DFT results

Si4SeS3 in P-1 by r²SCAN+rVV10 => G 25 GPa, elastic modulus 58 GPa